First-principles data

At the r2SCAN+rVV10 level, the (201) surface of Cu3Ga3Te4Se2 [C2] shows a surface energy σ of 0.6 J/m2.

At the r2SCAN meta-GGA level, the (1 0 1) surface of monoclinic lithium lead oxide (Li₂PbO₃) [#15] shows a surface energy σ of 0.7 J/m2.

At the r2SCAN+rVV10 level, the (0 0 1) surface of tetragonal magnesium zinc telluride (MgZn₃Te₄) [#115] shows a surface energy σ of 0.5 J/m2.

According to r2SCAN meta-GGA, the (100) surface of Ca8Zn7BeO16 [Cm] has a surface energy σ of 1.1 J/m2.

At the r2SCAN meta-GGA level, the (0 0 1) surface of orthorhombic barium tin oxide (Ba₃SnO₅) [#38] shows a surface energy σ of 0.8 J/m2.

According to r2SCAN meta-GGA, orthorhombic Ga₃SiCN₃(1 1 0) surface [#31] has a surface energy σ of 2.1 J/m2.

According to r2SCAN meta-GGA, the (001) surface of Pr2ErSi2 [P4/mbm] has a surface energy σ of 1.3 J/m2.

At the r2SCAN meta-GGA level, tetragonal Ba₂MgSi₂O₇(2 0 1) surface [#113] shows a surface energy σ of 1.1 J/m2.

According to r2SCAN+rVV10, the (100) surface of Cd5TeSe4 [Imm2] has a surface energy σ of 0.4 J/m2.

According to r2SCAN+rVV10, the (1 1 1) surface of orthorhombic zirconium phosphide (ZrP₂) [#62] has a surface energy σ of 1.4 J/m2.

According to r2SCAN meta-GGA, the (11-2) surface of Sr5Sn2N6 [C2/c] has a surface energy σ of 0.7 J/m2.

According to r2SCAN meta-GGA, the (011̄2) surface of rhombohedral molybdenum fluoride (MoF₃) [#167] (remark: may be polar) has a surface energy σ of 1.0 J/m2.

According to r2SCAN meta-GGA, the (1 3 1) surface of orthorhombic TaPd₅ intermetallic [#65] has a surface energy σ of 1.7 J/m2.

At the DFT (PBEsol) level, hexagonal Nb₃AsTe₃(123̄0) surface [#176] shows a surface energy σ of 1.0 J/m2.

According to r2SCAN meta-GGA, the (202̄3) surface of hexagonal Cu₂AgSn intermetallic [#194] has a surface energy σ of 1.0 J/m2.

At the r2SCAN meta-GGA level, the (3 3 1) surface of cubic TiNiZn₂ intermetallic [#216] (no spin) shows a surface energy σ of 1.9 J/m2.

At the r2SCAN meta-GGA level, orthorhombic Li₂Ga₂GeS₆(0 1 1) surface [#43] shows a surface energy σ of 0.4 J/m2.

At the r2SCAN meta-GGA level, the (0 1 0) surface of triclinic lithium vanadium oxide (LiVO₃) [#2] shows a surface energy σ of 0.4 J/m2.

At the r2SCAN meta-GGA level, triclinic CuGa₇Si₈O₂₈(0 0 1) surface [#1] (remark: may be polar) shows a surface energy σ of 1.3 J/m2.

At the r2SCAN meta-GGA level, the (3 1 0) surface of cubic holmium copper antimonide (Ho₃Cu₃Sb₄) [#220] shows a surface energy σ of 1.1 J/m2.

According to r2SCAN meta-GGA, the (0 0 1) surface of tetragonal scandium zirconium antimonide (ScZrSb) [#139] has a surface energy σ of 0.9 J/m2.

At the r2SCAN meta-GGA level, the (2 2 1) surface of tetragonal PtCu₂Zn intermetallic [#123] shows a surface energy σ of 1.7 J/m2.

According to r2SCAN+rVV10, hexagonal BaZnOTe(112̄1) surface [#186] has a surface energy σ of 0.6 J/m2.

At the r2SCAN+rVV10 level, the (1 1 1̄) surface of monoclinic cadmium indium antimonide (Cd₂InSb₅) [#12] (remark: perhaps lowered by a distortion) shows a surface energy σ of 0.5 J/m2.

According to r2SCAN+rVV10, the (101̄4) surface of rhombohedral sodium lead sulfide (Na₂Pb₃S₄) [#166] has a surface energy σ of 0.4 J/m2.

According to r2SCAN+rVV10, the (211) surface of ScAu2In [Fm-3m] has a surface energy σ of 1.4 J/m2.

At the r2SCAN meta-GGA level, the (010) surface of Ca7Ir16NbO48 [C2/m] shows a surface energy σ of 0.8 J/m2.

According to r2SCAN meta-GGA, the (1 1 2) surface of monoclinic manganese aluminum silicide (Mn₆AlSi) [#12] has a surface energy σ of 1.7 J/m2.

At the r2SCAN meta-GGA level, the (0 1 0) surface of monoclinic Mg₃NiGa₃ intermetallic [#12] (no spin) (remark: perhaps lowered by a distortion) shows a surface energy σ of 1.0 J/m2.

At the r2SCAN meta-GGA level, the (1 0 0) surface of orthorhombic TiFe₅ intermetallic [#65] shows a surface energy σ of 2.4 J/m2.

According to r2SCAN+rVV10, the (111) surface of Cs2CO3 [P21/c] (remark: perhaps lowered by a distortion) has a surface energy σ of 0.3 J/m2.

At the r2SCAN meta-GGA level, the (213̄0) surface of hexagonal thulium iron silicide (TmFe₃Si₂) [#191] shows a surface energy σ of 2.3 J/m2.